Computed values

| formula | space group | case | lab value | theory | remark | result |
|---|---|---|---|---|---|---|
| CoSBr | Pmmn | two-dimensional (2D) nanosheet, 1 layer | - | r2SCAN | - | electron affinity 5.77 eV |
| TiFeSb | F-43m | (110) surface, 6.2 Å film | - | BLYP | - | net moment 0.33 μB/atom |
| MgAg2Cd | Fm-3m | neutral cadmium on the magnesium site (Cd_Mg), 32-atom cell, from the pure elements | - | RPBE | doubtful: it includes the strain energy of another functional's geometry | defect formation energy 0.53 eV |
| In3Ga2AsSb4 | R3m | (11-20) surface, 9.0 Å film | - | revPBE+D3(BJ) | - | electron affinity 3.56 eV |
| Cs2HfCl6(111) slab | Fm-3m | 6.0 Å film | - | PBEsol | - | electron affinity 2.59 eV |
| CuPt-ordered InGaSb2 | - | neutral missing indium atom (v_In), 28-atom cell | - | PBE | - | mean outward shift of the defect site's first shell of neighbours -0.437 Å; largest shift of a host atom 0.534 Å |
| Co(111) slab | Fm-3m | 10.0 Å film | bulk Co (A1, Fm-3m): band gap 0 eV (metallic, no gap) | LDA (VWN) | - | calculated band gap 0.00 eV |
| VRuN(100) slab | I-4m2 | 10.1 Å film | - | r2SCAN | - | density of states within about 0.2 eV of the Fermi level 0.648 states/eV per atom |
| MnZnS2(11-20) slab | P3m1 | 7.7 Å film | - | PBEsol | not the ground state | electron affinity 4.54 eV |
| AlGa5P3As3 | Cm | - | - | PBEsol | - | hole mass (harmonic mean over directions) 0.172 m_e; shear modulus (Hill average) 46.85 GPa; Young's modulus (Hill average) 116.8 GPa; highest zone-centre vibration of the computed cell 419.4 cm⁻¹; energy of mixing from Al2PAs and Ga2PAs in the R3m structure 4.932 meV/atom; Poisson's ratio (Hill average) 0.247 |
| MgFeF4 | Cmmm | - | - | PET-OMat-S (machine-learned potential) | - | lowest optical phonon at the zone centre (negative if imaginary) 63.07 cm⁻¹ |
| AlVC2(11-20) slab | P63mc | 6.6 Å film | - | revPBE | doubtful: it includes the strain energy of another functional's geometry | surface energy 1.93 J/m2 |